Calculated properties

Crystal  Space group  System  experiment  Functional  Result
MgCdSn2O6  Cm  -3% uniaxial strain along [100]  -  DFT (PBE)  volume 14 Å³/atom
rhombohedral CaMg2Ni9  R-3m, no. 166  -  -  DFT (PBE)  calculated gap between occupied and unoccupied bands at the sampled k-points (may overestimate the band gap, reported as 0 below 0.1 eV) 0.00 eV
rhombohedral C2MnNiO6  R-3, no. 148  lattice fixed to that of CoNiC2O6  -  DFT (PBE)  average nearest-neighbor distance 1.457 Å; mean Mn-site bond distance (CN = 6) 2.149 Å
BAlAsSb  P3m1  -  -  PET-MAD-S 1.6 (machine-learned potential)  volume 21 Å³/atom
ReTe2  Pa-3  -  -  PET-OMat-S (machine-learned potential)  volume 24 Å³/atom
monoclinic As3GaIn2  Cc, no. 9  -  -  DFT (PBE)  volume 27 Å³/atom
tetragonal MoO6W  P4/n, no. 85  under biaxial strain of +1.5% in the (001) plane  -  DFT (PBE)  relative change in the (001) interplanar spacing -0.736 %
Co2NiSi6  P-3m1  +2.4% uniaxial strain along [0001], other dimensions held  -  MACE-MPA-0 (machine-learned potential)  strain-induced change in total energy 7.046 meV per atom; applied uniaxial stress (σ > 0 for tension) 6.761 GPa
orthorhombic CSi  Imm2, no. 44  -  -  DFT (PBE)  largest C–ligand distance in the first coordination shell 1.639 Å
cubic MnTe2  Pa-3, no. 205  -  ordered moment 5 μB (cubic, for Mn, 4.2 K)  DFT (PBE)  spin polarization near EF -20.76 %; maximum spin magnetic moment on a single atom 3.434 μ_B
orthorhombic Fe2NiPt  Cmmm, no. 65  -  -  r²SCAN+rVV10  density of states within about 0.2 eV of the Fermi energy 0.580 states/eV per atom; average vF 4.907 10⁵ m/s; spin polarization near EF -51.70 %; maximum spin magnetic moment on a single atom 3.022 μ_B
tetragonal O4ScTa  I-4m2, no. 119  uniaxial [100] strain of -3%  -  AM05  harmonic mean of the directional hole effective masses 1.859 mₑ; strain-induced change in total energy 11.59 meV per atom; applied uniaxial stress (σ > 0 for tension) -9.388 GPa
orthorhombic IrNb2O8Ru  Cmmm, no. 65  uniaxial [010] strain of +3%, laterally clamped  -  DFT (PBE)  magnetic moment 0.1 Bohr magnetons per atom
HfNbV2O8  C2/m  +1.2% biaxial strain in the (100) plane  -  PET-OMat-S (machine-learned potential)  volume 12 Å³/atom
rhombohedral PbSSeZn  R3m, no. 160  -  -  rev-vdW-DF2  calculated lowest direct bandgap 1.464 eV
B2 AuMn  -  -  -  r2SCAN meta-GGA  magnetic moment 0.0 Bohr magnetons per atom
trigonal Al3InN4  P3m1, no. 156  uniaxial [0001] strain of -3.6%, laterally clamped  -  revPBE  calculated bandgap 1.9 eV
tetragonal N5Ti3Zr2  I4/mmm, no. 139  under biaxial strain of -0.75% in the (001) plane  -  DFT (PBEsol)  cell parameter a 3.068 Å; c-axis lattice parameter 21.90 Å; mass density 6.380 g/cm3; average nearest-neighbor distance 2.121 Å; shortest center-to-vertex distance in the Zr coordination polyhedron 2.170 Å; largest Zr–ligand distance in the first coordination shell 2.229 Å
monoclinic GeSi10Sn5  P2, no. 3  under biaxial strain of -1% in the (100) plane  -  DFT-LDA  volume 24 Å³/atom
tetragonal LaO3Sc  I4/mcm, no. 140  -  LaO3Sc (perovskite, Pnma): density 5.786 g/cm³ (from unit-cell volume)  DFT (PBE)  mass density 5.745 g/cm3; average nearest-neighbor distance 2.159 Å; cell parameter a 5.731 Å; c-axis lattice parameter 8.163 Å; mean Sc-site bond distance (CN = 6) 2.089 Å
gamma-In2S3  -  -  In2S3 (β, tetragonal, spinel type, I41/amd): smallest direct gap 2.03 eV  DFT (PBEsol)  calculated lowest direct bandgap 1.010 eV
orthorhombic O4SiTi  Cmmm, no. 65  -  -  HSE06 hybrid DFT  calculated lowest direct bandgap 2.492 eV
tetragonal Al5Ni2  I4/mmm, no. 139  uniaxial [110] strain of -1.2%  -  r²SCAN+rVV10  density of states within about 0.2 eV of the Fermi energy 0.304 states/eV per atom
trigonal Te  P3_221, no. 154  -  band gap 0.32 eV (300 K, direct)  r2SCAN meta-GGA  calculated bandgap 0.5 eV